Computed values

formula  space group  case  method  remark  energy of substitution [eV]
W₂B (ditungsten boride)  #140  As_W, 1 in every 16 substituted  PET-OMat-S (machine-learned potential)  -  2.72
Cu₃AlTe₄  #215  Co_Al, 1 in every 4 substituted  rVV10  doubtful: it includes the strain energy of another functional's geometry  0.94